Simulation summary

compound, system, method, remark, quadrupole coupling C_Q of ⁶⁷Zn [MHz]
amorphous InGaZnO4 (cooled at 270 K/ps), "Zn atom (bonded to 4 O; 3.15 Å from the defect) at interstitial H (charge +1; as a hydroxyl; nearest metals In at 2.7 Å, Zn at 2.8 Å, In at 2.8 Å, In at 3.1 Å and In at 3.1 Å)", HSE06 on r²SCAN geometries, such values missed their lab check; a learned potential made the glass; includes a lasting rearrangement of the glass, 16.9